Computed values

HSE06 hybrid DFT predicts that monoclinic LaY3Ni4O10 [Pm] has an avg. distance from La to its 8 NNs of 2.480 Å and an avg. distance from Y to its 8 NNs of 2.407 Å.